Computed values

dimerized Si<sub>0.5</sub>Ge<sub>0.5</sub>(100) (2×1) with one H at each end of every dimer, after O adsorption at an areal density of 19.6 atoms per nm², cell area 1.23 nm² | RPBE//r2SCAN+rVV10 (remark: a rebuilt layer, which a real surface needn't reach; one random arrangement of the alloy; r2SCAN+rVV10 missed its lab check on level shifts) | shift of the vacuum level from the unmodified surface, relative to the potential deep in the slab: 0.21 eV
wurtzite Al<sub>0.83</sub>Sc<sub>0.17</sub>N doped with 8.33% Y on the cation sites, zero stress, single Al<sub>36</sub>Sc<sub>8</sub>Y<sub>4</sub>N<sub>48</sub> SQS, homogeneous polarization switching via the nonpolar h-BN-like phase | LDA (remark: the same calculation in r2SCAN+rVV10 missed its lab check; real films switch at far lower fields) | intrinsic switching field from the maximum slope of the energy path, forward: 15.8 MV/cm | intrinsic E<sub>c</sub> from the steepest slope of the path (backward): 15.7 MV/cm
Cu2O(100) with 5.6 bridging OH per nm² (a model of copper's native oxide) versus amorphous SiO2 with 4.1 OH per nm², initial uptake of (1,3-cyclohexadiene)(p-cymene)ruthenium with no inhibitor, precursor at 10 Pa | transition-state theory on optB88-vdW//r2SCAN+rVV10 (no better than guessing on published processes) (remark: r2SCAN+rVV10 missed its lab check on sticking probabilities; first steps on ideal surfaces, not a film's selectivity; one patch of a glass that a learned potential made; the limits are for a further step that takes 1 s or no time; the slab has a lower form; this approach missed its lab check on selectivity; uptake on SiO2 may be too low; uptake on oxidised Cu may be too low) | lower end of the estimated range of log10 of the oxidised Cu versus SiO<sub>2</sub> uptake-rate ratio at 150 °C: -15.1 | lower end of the estimated range of log10 of the oxidised Cu versus SiO<sub>2</sub> uptake-rate ratio at 250 °C: -16.1 | lower end of the estimated range of log10 of the oxidised Cu versus SiO<sub>2</sub> uptake-rate ratio at 350 °C: -15.3 | log10(r<sub>ox</sub>-Cu/r_SiO<sub>2</sub>) upper bound (150 °C): 4.1 | log10(r<sub>ox</sub>-Cu/r_SiO<sub>2</sub>) upper bound (250 °C): -0.1 | log10(r<sub>ox</sub>-Cu/r_SiO<sub>2</sub>) upper bound (350 °C): 1.4
the gas-phase dissociative electron attachment e⁻ + ZrCl(NH2)2 → ZrCl(NH2)⁻ + NH2 | CCSD(T)//ωB97X-D3(BJ) (remark: not checked against measurements) | thermodynamic energy threshold E<sub>thr</sub> at 0 K: 3.50 eV
hexagonal BN, N-site C, at the measured lattice, charge 0, spin 1/2, about D3h symmetry, nucleus: B with 3 N at 1.45 Å, 3.32 Å from the atom with the most spin, mean of 2 alike | HSE06 (remark: in a test radical the isotropic part was over 25% off the all-electron value) | ¹¹B Fermi contact term A<sub>iso</sub>: 0.30 MHz | dipolar hyperfine coupling T of ¹¹B (A∥ = a<sub>iso</sub> + 2T): 0.57 MHz
interstitial O in amorphous In-Ga-Zn oxide (In:Ga:Zn = 1:2:1), at a site where it rests at charge 0 as a peroxide ion, with O bonded to Zn at 2.00 Å, Zn at 2.03 Å, Zn at 2.14 Å, and O bonded to Ga at 2.03 Å, Fermi level at the conduction band minimum, against ½O2 | HSE06 (remark: a learned potential made the glass; not checked against measurements, and a related check on crystals missed; one site in one model) | formation energy in charge state 0: 0.89 eV | formation energy in charge state -2: -1.21 eV
In-Zn-O in the amorphous phase (In:Zn at. ratio 1:1), In atom (neighbours O at 2.12, 2.12, 2.21 and 2.24 Å; nearest metal In at 3.13 Å; 2.05 Å from the defect) at an O vacancy (charge +1; the missing O was bonded to 3 In; nearest metals In at 1.9 Å, In at 2.1 Å, In at 2.7 Å, Zn at 3.0 Å and Zn at 3.3 Å) | HSE06 on r2SCAN geometries (remark: not checked against measurements; a learned potential made the glass; this method's Ga and In couplings were 30 to 70% too small in two measured radicals; the isotropic part lacks core polarization; this form is never the stable one in HSE06) | A<sub>iso</sub>(¹¹⁵In): 1367 MHz | smallest-magnitude principal value of the ¹¹⁵In hyperfine tensor: 1300 MHz | middle eigenvalue of the In-115 hyperfine matrix (ordered by magnitude): 1303 MHz | largest-magnitude principal value of the ¹¹⁵In hyperfine tensor: 1497 MHz
the aqueous conversion of [Cu(P2O7)(H2O)4]²⁻ (octahedral, doublet, ligand bound by 2 phosphoryl O) to [Cu(HP2O7)(OH)(H2O)2]²⁻ (square pyramidal, doublet, ligand bound by 2 phosphoryl O, protonated at phosphoryl O), balanced by liquid water; ligand, in any protonation state: pyrophosphate | LC-ωPBE-D3(BJ)/SMD//B3LYP-D4 with no outer waters (remark: not checked against measurements) | standard Gibbs free energy change at 25 °C: 6.2 kJ/mol
V_O near the a-Al<sub>2</sub>O<sub>3</sub>/a-InGaZnO<sub>4</sub> interface, layer: amorphous Al<sub>2</sub>O<sub>3</sub>, distance from interface 2: 5.1 Å, bonded atoms: 3 Al | HSE06 (remark: one site in one model) | net spin polarization N↑ − N↓ in charge state +1: 1 Bohr magnetons | smallest Al-Al interatomic distance across the vacant site (charge state +1): 2.84 Å | Hirshfeld spin population of the most spin-polarized atom, Al, charge state +1: 0.38 Bohr magnetons
amorphous InGaZnO4 of low density (4.75 g/cm³), In atom (bonded to 5 O; 3.61 Å from the defect) at interstitial H (charge -1; as H on metal; nearest metals In at 1.8 Å, Ga at 2.8 Å, In at 3.1 Å, In at 3.1 Å and Zn at 3.2 Å) | LAK on r2SCAN geometries (remark: such values missed their lab check, which had only other elements; a learned potential made the glass; usually not the lowest form at this charge) | indium-115 quadrupolar coupling C_Q: 243 MHz
second intermediate in the aqueous cleavage of the B-O bond of B(OH)2-OH by H2O2 (keeping its O-O bond), 3 further explicit waters, etchant at 1 mol/L, associative path; at this point: adduct | ωB97M-V/SMD//B3LYP-D4 | bond order (Wiberg) of the B–O linkage to the departing fragment: 0.53 | IAO net charge q(B) of the central atom: 0.92 e | partial charge on the leaving oxygen from intrinsic atomic orbital analysis: -0.63 e
V_O centre in the near-interface region of the SiO<sub>2</sub>/4H-SiC(11-20) system, layer: amorphous SiO<sub>2</sub>, distance from interface 2: 3.0 Å, bonded atoms: 2 Si | r²SCAN (remark: one site in one model; one charge is only metastable; the same calculation in HSE06 missed its lab check) | thermodynamic transition level ε(+2/0) relative to the 4H-SiC valence band maximum: -0.32 eV | thermodynamic transition level ε(+1/0) relative to the 4H-SiC valence band maximum: -0.78 eV
amorphous 3:1:1 indium-gallium-zinc oxide, O atom (bonded to 2 In and 2 Zn at 1.94 to 2.36 Å), sample 4, generated by quenching, no defect introduced | r2SCAN with semicore states (remark: such values missed their lab check; a learned potential made the glass) | oxygen-17 quadrupolar coupling C_Q: -4.73 MHz
hydroxylated α-quartz SiO<sub>2</sub>(0001) (9.7 geminal silanols/nm²), etch step (*O)SiF3 + H2(g) → *OH + SiHF3(g) (H2 breaking the last Si-O back bond; once the site has reacted with 1 HF), in-plane cell area of 1.44 nm² | r2SCAN+rVV10 | shift in the out-of-plane dipole per cell relative to the pre-step surface (positive toward vacuum, after reaction and loss of any volatile product): 0.04 e Å
OH⁻ attack on Si(SiH<sub>3</sub>)(SnH<sub>3</sub>)(OH)–H (molecular model of SiGeSn) in water with rupture of the Si–H bond, 3 additional explicit water molecules, 1 M etchant, associative mechanism | r2SCAN-D4/SMD//B3LYP-D4 (remark: this method missed its lab check) | ΔG‡(25 °C, largest rise from reactants or any earlier minimum): 55.4 kJ/mol | log10(k<sub>Eyring</sub>/s⁻¹) per bond at 25 °C with 1 mol/L etchant: 3.1
gaseous SiMe(NEt2), name: (diethylamido)(methyl)silicon | ωB97M-V without VV10//ωB97X-D3(BJ) (remark: not checked against measurements) | rotationally averaged electronic polarisability in the static limit: 15.8 Å^3
single Ag atom on unsupported 1H-phase MoSe<sub>2</sub> monolayer with a Mo vacancy and three of the Se atoms bonded to it also missing, cut from the upper face, adsorbed state reached from the upper face, periodic substrate layer of 77 atoms | r2SCAN+rVV10 | energy of the highest occupied state referenced to the atom-side vacuum level: -5.19 eV | LUMO energy relative to the vacuum level on the atom's side: -4.68 eV
Ru(0001) with 1.0 F/nm² on the terrace, etch step *RuO3 + *F → RuO3F(g) (the Ru is an adatom, and takes F from the terrace), cell area 1.01 nm² | RPBE//r2SCAN+rVV10 (remark: not checked against measurements; a structure isn't fully relaxed) | ΔE<sub>r</sub> to the lowest-energy adsorbed product found: 0.46 eV
amorphous 5:1:6 indium-gallium-zinc oxide, In atom (bonded to 6 O; 3.88 Å from the defect) at an O vacancy holding one H (charge +1; as H on metal; the missing O was bonded to 1 In and 3 Zn; nearest metals Zn at 1.8 Å, In at 2.1 Å, Zn at 2.4 Å, Zn at 2.4 Å and In at 3.6 Å) | r²SCAN (remark: such values missed their lab check, which had only other elements; a learned potential made the glass) | indium-115 quadrupolar coupling C_Q: -158 MHz | η (EFG): 0.71
pair of neutral Na and Ta atoms in vacuum, lowest electronic state found, relative to the separated-atom limit | scalar-relativistic ωB97M-V (remark: not checked against measurements) | pair potential V(r) at r = 0.6 Å: 635.5 eV | pair potential V(r) at r = 0.7 Å: 362.8 eV | pair potential V(r) at r = 0.8 Å: 220.0 eV
gas-phase bond fission of IrH(CO) yielding Ir(CO) + H | PBE0-D3(BJ)//ωB97X-D3(BJ) (remark: not checked against measurements; includes a large, rough spin-orbit shift) | BDE at 0 K: 2.69 eV
m-HfO<sub>2</sub>, Hf-site Ir, global-minimum configuration found for each charge state | HSE06 (remark: not checked against measurements) | acceptor ionization energy (-1/0): 2.59 eV | d(E<sub>T</sub> − E<sub>V</sub>)/dp, 0/-1 level: 14 meV/GPa | pressure coefficient of the (0/-1) transition level relative to the conduction band, as depth below the CBM: -14 meV/GPa
bare Co(0001) slab, reaction C6H17N2Si* + H2 → SiMe2(NMe2)2 + H* at a full inhibitor layer of bis(dimethylamino)dimethylsilane (bound by SiMe2(NMe2)2 → SiC6H17N2* + ½ H2; 0.7 per nm²), supercell area 1.47 nm², p<sub>gas</sub> = 10 Pa | transition-state theory on r2SCAN+rVV10 (remark: this method missed its lab check on layers' densities and losses; a higher saddle may lie on the way) | log10 of the back-reaction rate constant in s⁻¹ at 250 °C: 4.2 | log10 of the reactive uptake coefficient at 250 °C: -3.0
(111)-oriented SrTiO<sub>3</sub>/CaZrO<sub>3</sub> perovskite superlattice, 3 and 1 cation planes in turn, stress-free, space group R3 | r2SCAN+rVV10 (remark: not checked against measurements) | effective number of neighbours coordinating calcium: 6.2 | maximum atomic displacement of Ca relative to its ideal position: 0.40 Å | average Ti–ligand bond length: 1.952 Å | d<sub>min</sub> of Ti bonds: 1.880 Å | effective number of neighbours coordinating titanium: 5.8 | maximum atomic displacement of Ti relative to its ideal position: 0.13 Å
pair of neutral W and Bi atoms in vacuum, energies in the center-of-mass system, collision at zero impact parameter, lowest state found | scalar-relativistic LDA (remark: not checked against measurements; lacks spin-orbit coupling, which matters here) | distance of closest approach r<sub>0</sub> at E = 1 eV: 1.988 Å | distance of closest approach r<sub>0</sub> at E = 3 eV: 1.924 Å | distance of closest approach r<sub>0</sub> at E = 10 eV: 1.781 Å | distance of closest approach r<sub>0</sub> at E = 30 eV: 1.575 Å | distance of closest approach r<sub>0</sub> at E = 100 eV: 1.294 Å
gaseous OsI, name: osmium monoiodide | ωB97M-V//ωB97X-D3(BJ) (remark: not checked against measurements; includes a large, rough spin-orbit shift) | adiabatic ionization energy (AIE): 8.24 eV | AEA: 1.78 eV
gas-phase reaction MoCl(OH)4 → Mo(OH)4 + Cl | PBE0-D3(BJ) | bond strength as the dissociation enthalpy at T = 298 K: 320.6 kJ/mol | entropy of reaction, ΔS<sub>rxn</sub> (T = 298 K, P = 1 bar): 154 J/(mol K)
bixbyite In2O3 [Ia-3], N on O's site next to interstitial H, charge 0, C1 symmetry | HSE06 at r2SCAN's lattice | H...O separation between the hydrogen of the defect and the closest acceptor it points towards: 2.001 Å | nitrogen–hydrogen bond distance in the defect center: 1.024 Å
pair of neutral Sn and Cs atoms in vacuum, lowest electronic state found, relative to the separated-atom limit | scalar-relativistic MP2 (remark: not checked against measurements) | pair potential V(r) at r = 0.45 Å: 4991.8 eV | pair potential V(r) at r = 0.5 Å: 3688.2 eV | pair potential V(r) at r = 0.6 Å: 2066.6 eV | pair potential V(r) at r = 0.7 Å: 1228.1 eV | pair potential V(r) at r = 0.8 Å: 784.0 eV | pair potential V(r) at r = 0.9 Å: 500.4 eV
perovskite polymorph of LaAlO<sub>3</sub>, (001) epitaxial film at a biaxial misfit strain of 0%, P-1 phase | GGA-PBEsol (remark: not checked against measurements; its symmetry isn't settled) | calculated E<sub>gap</sub>: 3.8 eV
c-[CH(O)CHCHCHCH]* → CHCHCHCHCHO* on Mo(110) | harmonic transition-state theory on RPBE//rev-vdW-DF2 | 200 °C forward rate constant, log10(k/s⁻¹): 5.5 | 300 °C forward rate constant, log10(k/s⁻¹): 6.8 | 400 °C forward rate constant, log10(k/s⁻¹): 7.8 | log10 k<sub>r</sub> (s⁻¹) for the reverse reaction at 300 °C: 3.0
Bi5ZnK6 [Pmmn, No. 59], at the r2SCAN equilibrium geometry, lattice constants ordered a < c < b | r2SCAN + Boltzmann transport with a constant relaxation time (remark: this method missed its lab check on Hall coefficients for a constant mean free path; without dispersion, so weakly bound layers or chains may lie too far apart; its Fermi surface is small, so slight doping could change this greatly; the mean Hall coefficient's sign depends on the scattering that is assumed; so anisotropic that a polycrystal's value can lie far from the mean; numerically unsure, as it hardly conducts in one direction) | ordinary R<sub>H</sub> (B ∥ a, B → 0, 295 K): -477 ×10⁻¹⁰ m³/C | ordinary R<sub>H</sub> (B ∥ b, B → 0, 295 K): -39.0 ×10⁻¹⁰ m³/C | initial slope dρ_H/dB of the ordinary Hall resistivity at 295 K for B ∥ c (negative if electron-like): -9.27 ×10⁻¹⁰ m³/C | orientationally averaged weak-field ordinary Hall coefficient at 295 K: -175 ×10⁻¹⁰ m³/C